a missing Si atom close to the SiO2/Si(111) heterointerface (1.9 Å deep on the Si side of interface 1, 4 Si bonds at the site) was studied in HISS (remark: one site in one model; a nearby site is lower; a lower state of another sort isn't counted; the carrier is trapped on other atoms nearby; the same calculation in HSE06 missed its lab check), where its energy of the 0/-2 charge transition level above the valence-band maximum of silicon equals 1.30 eV.